DFT (r2SCAN) predicts that tetragonal Ga₂Ir₂CoFeTi₂ [#115] has a ΔE_f of -0.66 eV per atom. r2SCAN+rVV10 gives monoclinic ReAg₃Br₆Cl₂ [#12] a Cl NQCC (absolute value) of 26.7 MHz and a highest zero-field quadrupole resonance frequency of the Cl nuclei of 14.1 MHz. r2SCAN shifted to the HSE06 gap with spin–orbit coupling predicts that monoclinic Ti₃ScBi₃O₁₂ [#7] has a refractive index n for 589 nm light polarised at 34° to the c axis of 2.41, an index of refraction at 26° to the a-axis for a wavelength of 589 nm of 2.44 and a b-axis refractive index at 589 nm of 2.47. DFT (r2SCAN) predicts that tetragonal AlIn₃Ca₄ [#123] has a DOS(E_F) of 0.41 per eV per atom. DFT (r2SCAN) predicts that rhombohedral silver orthoarsenate [#161] has an average Bader charge of Ag of 0.66 e, an average Bader charge of As of 2.76 e and an average Bader charge of O of -1.18 e. r2SCAN+rVV10 gives orthorhombic AlAuTe₂ [#72] an effective hole mass along the crystallographic c axis of 0.20 mₑ, a hole mass along the b-axis of 0.44 mₑ and an effective hole mass parallel to a of 1.7 mₑ. DFT (r2SCAN) predicts that monoclinic HfScCa₂P₄ [#10] has a second-order elastic constant C46 of 22.3 GPa. r2SCAN+rVV10 predicts that hexagonal YbCsS₂ [#194] has a bulk modulus B of 45 GPa.